Simulation summary

Ga2Al2As3P in Fmm2 | r2SCAN | cell volume per atom 22 A^3/atom
HfTi$_2$NbN$_4$ in C2/m, No. 12 | PBEsol (remark: without LO-TO splitting) | highest-frequency Γ mode without LO–TO splitting 589 cm⁻¹
MgCdTe$_2$ in R3m, No. 160, (11$\bar{2}$0) facet, 13.9 Å film | PBE+D3 (remark: doubtful: it includes the strain energy of another functional's geometry) | surface energy per unit area 0.4 J m⁻²
NiSi in Pmmn, No. 59 | PBE | DOS near E$_F$ (about ±0.2 eV) 0.274 states/eV per atom | mean Fermi velocity ⟨v$_F$⟩ 5.869 10⁵ m/s
BaFeNiAl9 in P-6m2, neutral Ni interstitial, 24-atom cell, from the pure elements | PBEsol | energy of formation 0.3 eV
In4GaP3Sb2 in R3m, (11-20) surface, 6.4 Å film | PBEsol | theoretical energy gap 0.4 eV
MgCdZn2S4 in P3m1, (11-20) surface, 9.8 Å film | HSE06 | theoretical energy gap 3.6 eV
In2SeTe in Cm | PBE+D3(BJ) | lattice parameter along the a axis 7.257 Å | length of lattice vector b 4.189 Å | unit-cell edge length c 8.819 Å | D$_{calc}$ 5.617 g/cm^3 | average distance from each atom to its closest neighbor 2.755 Å | mean separation ⟨d⟩ between tellurium and its 3 closest neighbors 2.825 Å
CuPt in P4/mmm, No. 123 | PBE | polarization-averaged intraband plasma energy 6.539 eV | in-plane Drude plasma frequency 6.797 eV | Drude ħω_p (c-axis component) 5.989 eV | directionally averaged resistivity–mean free path product 6.964 10⁻¹⁶ Ω m² | in-plane ρλ product 6.177 10⁻¹⁶ Ω m² | out-of-plane (c-axis) ρλ product 9.346 10⁻¹⁶ Ω m²
Al$_4$N$_3$P in Pm, No. 6, point defect Si$_{\mathrm{N}}$ (site 1 of 3), under +1.5% of biaxial strain in the (001) plane (on the ordered crystal's own axes), 1 in 12 | PBE (remark: doubtful) | substitution energy 4.7 eV
fluorite-type CoSi$_2$, (111) facet, 6.1 Å film | PBEsol | DOS near E$_F$ (about ±0.2 eV) 0.556 states/eV per atom
YNbN$_2$S in P$\bar{6}$m2, No. 187, (11$\bar{2}$0) facet, 3.6 Å film | HSE06@PBE | electron affinity χ 4.2 eV
rutile SnO$_2$, point defect B$_{\mathrm{Sn}}$, 1 in 8 | SevenNet-0 (machine-learned potential) | substitution energy 1.7 eV
MnAs in Pnma, No. 62, (100) facet, 5.4 Å film | PBEsol | average distance from each atom to its closest neighbor 2.421 Å | slab thickness d between the centres of the outermost atoms 5.101 Å | shortest interatomic distance 2.413 Å
LaSi$_2$TaO$_8$ in I$\bar{4}$m2, No. 119, (100) facet, 10.3 Å film | HSE06 | theoretical smallest valence-to-conduction band gap at the same k-point 4.651 eV
Ti$_4$S$_4$TeSe$_3$ in P3m1, No. 156, 2D slab, 3 layers | r2SCAN+D3(BJ)-ATM+SOC | work function Φ 5.5 eV